Calculated properties

When N vacancy close to the Si(001)/Si₄O₅N₂ interface (0.6 Å into the Si from interface 1, at a site bonded to 3 Si) is calculated with TASK (remark: one site in one model; one charge is only metastable; the carrier is trapped on other atoms nearby; the same calculation in HSE06 missed its lab check), the defect level (+1/0) above E_V of silicon is -0.17 eV.
When interstitial H near the interfaces of HfO₂ on an interfacial SiO₂ layer on Si(110) (2.3 Å into the amorphous HfO2 from interface 3, the second interface of SiO2 with HfO2, bonded to 1 O at charge +1, bonded to 3 Hf at charge -1) is calculated with TASK (remark: one site in one model; one charge is only metastable; the same calculation in HSE06 missed its lab check), the defect level (0/-1) above E_V of silicon is -0.72 eV.
When a regular Si-Si bond near the SiO₂/Si(001) interface (model 2) (1.9 Å into the Si from interface 1) is calculated with DFT-r2SCAN (remark: one site in one model; one charge is only metastable; the same calculation in HSE06 missed its lab check), the defect level (+2/+1) above E_V of silicon is -0.25 eV, the defect level (+2/0) above E_V of silicon is -0.91 eV and the defect level (+1/0) above E_V of silicon is -1.56 eV.
When H interstitial near the Si(001) interface with Si₃N₄ (1.6 Å into the Si from interface 2, bonded to 2 Si at charge +1, bonded to 1 Si at charge -1) is calculated with DFT-r2SCAN (remark: one site in one model; one charge is only metastable; the same calculation in HSE06 missed its lab check), the defect level (+1/0) above E_V of silicon is 0.93 eV and the defect level (+1/-1) above E_V of silicon is 0.84 eV.